* α-quartz SiO2 in P3221, Ge on Si's site next to Ge on Si's site, charge -1, spin 1/2, about C1 symmetry, nucleus: O with 2 Ge at 1.72 to 1.92 Å, 1.92 Å from the atom with the most spin: HSE06 (remark: this charge is never the stable one) isotropic ¹⁷O hyperfine coupling a -133 MHz, axial ¹⁷O hyperfine coupling b (A∥ = a + 2b) -43.0 MHz, net spin on the atom (in its Voronoi cell) 0.252 electrons, net s spin on the atom (in its PAW sphere) 0.016 electrons, net p spin on the atom (in its PAW sphere) 0.206 electrons
* monoclinic HfO2 in P21/c, N on O's site, charge +2, spin 1/2, on the O site with 3 Hf at a mean 2.08 Å, about C1 symmetry, nucleus: O with 3 Hf at 2.05 to 2.11 Å, 2.71 Å from the atom with the most spin: PBEsol on HSE06 geometries isotropic ¹⁷O hyperfine coupling a -7.91 MHz, axial ¹⁷O hyperfine coupling b (A∥ = a + 2b) -6.43 MHz, quadrupole coupling eQVzz/h of ¹⁷O -0.71 MHz, net spin on the atom (in its Voronoi cell) 0.040 electrons
* corundum (Al2O3), vacancy-carbon pair (V_Al–C_Al), charge +2, spin 2, about C1 symmetry, nucleus: O with 3 Al at 1.87 to 1.94 Å, 5.07 Å from the atom with the most spin, mean of 2 alike: DD-PBE0 on HSE06 geometries (remark: the ground state is unsure) isotropic ¹⁷O hyperfine coupling a -13.6 MHz, axial ¹⁷O hyperfine coupling b (A∥ = a + 2b) -31.5 MHz, quadrupole coupling eQVzz/h of ¹⁷O -13.9 MHz, net spin on the atom (in its Voronoi cell) 0.814 electrons